First-principles data

At the DFT (PBEsol) level, Sn3Be3Se4Te2 [P3m1, trigonal] (remark: doubtful: the smearing may have much effect on the result; without LO-TO splitting) shows a maximum zone-center phonon frequency (no LO-TO splitting) of 468 cm-1.
According to HSE12, LaPt2Zn2 [Fmmm] has a volume per atom of 19.6 Å^3/atom.
At the PET-OMAD-S (machine-learned potential) level, MgBeHg2S4 [I-42m, tetragonal] shows a formation energy of -0.70 eV per atom.
According to PET-OMAD-S (machine-learned potential), Ga5P2As3 [I-4m2, tetragonal] has a bulk modulus K of 69 GPa.
At the DFT (PBEsol) level, CaBi2HfO6 [R3, rhombohedral] shows a volume per atom of 14.7 Å^3/atom.
According to r2SCAN meta-GGA, Ta2Nb4C3 [P-3m1, trigonal] has a volume per atom of 14.0 Å^3/atom.
According to r2SCAN meta-GGA, V3Pt5 [Amm2, orthorhombic] has a formation energy of -0.52 eV per atom.
According to MACE-MPA-0 (machine-learned potential), MgOsO4 [Pnc2, orthorhombic] has a bulk modulus K of 130 GPa.
According to TPSSh, Rb2Te5 [C2/m, monoclinic] has a calculated VBM–CBM gap of 0.88 eV.
According to r²SCAN+D3(BJ)-ATM, NaLiTiF6 [P312, trigonal] has a formation energy of -3.48 eV per atom.
At the PBEsol+DMFT level, MnCoRuSn [Pmmm, orthorhombic] shows a highest long-lived on-site d-electron moment in the paramagnetic (PM) phase of 3.588 μ_B and an instantaneous d-shell moment (maximum over sites) of 3.744 μ_B.
According to DFT-LDA, Hf2ZrCN2 [I4/mmm] has a DOS near EF (about ±0.2 eV) of 0.241 states/eV per atom.
At the PBE0+SOC level, Ca2SiO4 (C2S) [Fddd, orthorhombic] (remark: without LO-TO splitting) shows a maximum zone-center phonon frequency (no LO-TO splitting) of 936 cm-1.
According to r2SCAN meta-GGA, Y2GeSi2 [Immm, orthorhombic] has a volume per atom of 20.7 Å^3/atom.
According to BEEF-vdW, MoCo2B4 [Immm] has a calculated VBM–CBM gap of 0.00 eV.
According to r²SCAN+rVV10, Hg4ZnSe4Te [Imm2, orthorhombic] has a volume per atom of 28.7 Å^3/atom.
According to HSE06 hybrid DFT, IrGe2 [Pnnm] has a volume per atom of 17.0 Å^3/atom.
At the r²SCAN+rVV10 level, Zr2AgAuZn2 [P-6m2, hexagonal] shows a DOS near EF (about ±0.2 eV) of 0.548 states/eV per atom.
At the HSE06 hybrid DFT level, RbYSe2 [R-3m] (on the lattice of RbScSe2) shows a calculated minimum direct band gap of 3.307 eV.
At the M06-2X level, CsNbCl6 (cesium hexachloroniobate(V)) [R-3, rhombohedral] (at a pressure of 8 GPa) shows a calculated VBM–CBM gap of 5.80 eV.
At the r2SCAN meta-GGA level, Be3Hg2ZnS6 [P3m1] shows a calculated VBM–CBM gap of 0.64 eV.
According to PBE0, GeO2 (germanium oxide) [Fddd, orthorhombic] has a calculated VBM–CBM gap of 5.16 eV. As measured, GeO2 (amorphous) has an optical gap of 5.6 eV (absorption edge, fused glass).
At the rev-vdW-DF2 level, YCo2SiAs [I4mm] shows a net magnetization of 0.17 μ_B/atom.
At the DFT (PBEsol) level, Be2Si [Fm-3m] (remark: without LO-TO splitting) shows a maximum zone-center phonon frequency (no LO-TO splitting) of 461 cm-1.
At the TPSS level, Sr4N2HBr [R-3m] shows a hole effective mass mh* harmonically averaged over directions of 2.868 m_0.
At the rev-vdW-DF2 level, NbMoSe3Te [P3m1] (-3% biaxial strain in the (0001) plane) shows a DOS near EF (about ±0.2 eV) of 0.552 states/eV per atom, an E_strain of 23.89 meV atom⁻¹ and an average in-plane stress (tensile positive) of -5.801 GPa.
According to DFT (PBEsol), HfSnS4 [Cmmm, orthorhombic] has a volume per atom of 22.5 Å^3/atom.
At the DFT (PBEsol) level, PbGe3C2 [P3m1] (at 5 GPa) (remark: doubtful) shows a DOS near EF (about ±0.2 eV) of 0.179 states/eV per atom.
According to PET-OMAD-S (machine-learned potential), CaAs2O6 [P-31m, trigonal] has a single-crystal elastic constant C44 of 45.43 GPa, a polycrystalline Poisson's ratio ν (Hill average) of 0.280, a longitudinal sound speed in the polycrystalline material of 6.726 km/s, a transverse sound velocity vt of the polycrystalline aggregate of 3.717 km/s and a Debye temperature from elastic wave velocities of 542.4 K.
At the PBEsol+DMFT level, TiHf2V [F-43m, cubic] shows a highest long-lived on-site d-electron moment in the paramagnetic (PM) phase of 1.506 μ_B, an instantaneous d-shell moment (maximum over sites) of 2.411 μ_B and a quasiparticle mass enhancement of 1.813.
According to DFT (PBEsol), KCuCl2 [R-3m, rhombohedral] (biaxially strained by +1% in the (0001) plane) has a total (electronic + ionic) dielectric constant of 3.5.
At the r2SCAN meta-GGA level, CsNaLiTaS4 [I-4, tetragonal] (at a pressure of 2 GPa) shows a frequency of the lowest Γ-point optical mode (negative values denote imaginary frequencies) of 52.26 cm-1, a direction-averaged optical dielectric constant of 4.005, an isotropically averaged refractive index n(λ → ∞) of 2.001 and an extraordinary minus ordinary refractive index of 0.040.